compound	case	method	remark	¹⁷O principal hyperfine coupling constant (smallest in magnitude) [MHz]	¹⁷O HFC principal value A<sub>ii</sub> (second largest in magnitude) [MHz]	¹⁷O HFC principal value A<sub>ii</sub> (greatest in magnitude) [MHz]	core spin-polarisation contribution to A<sub>iso</sub>(¹⁷O) [MHz]
cubic yttria	substitutional Sc impurity at the Y site, charge +1, spin 1/2, on the Y site with 6 O at a mean 2.28 Å, about C1 symmetry, nucleus: O with 4 Y at 2.23 to 2.34 Å, 3.06 Å from the atom with the most spin	HSE06	-	1.54	1.59	-9.19	2.90
monoclinic zirconium dioxide	substitutional Ca impurity at the Zr site adjacent to an O vacancy, charge +1, spin 1/2, on the O site with 3 Zr at a mean 2.09 Å, about C1 symmetry, nucleus: O with 2 Zr at 2.15 to 2.25 Å and 1 Ca at 2.27 Å, with the most spin	HSE06	this charge is never the stable one	77.5	78.9	-291	105
α-aluminum oxide	substitutional La impurity at the Al site adjacent to a substitutional Si impurity at the Al site, charge 0, spin 1/2, about C1 symmetry, nucleus: O with 1 Si at 1.72 Å and 3 Al at 1.92 to 2.09 Å, 1.72 Å from the atom with the most spin	HSE06	this charge is never the stable one	-58.0	-58.6	-78.4	3.89
monoclinic hafnia	substitutional Si impurity at the Hf site adjacent to a substitutional W impurity at the Hf site, charge 0, spin 1, about C1 symmetry, nucleus: O with 1 W at 2.03 Å and 2 Hf at 2.03 to 2.12 Å, 2.03 Å from the atom with the most spin	HSE06	-	2.26	-3.23	7.18	2.37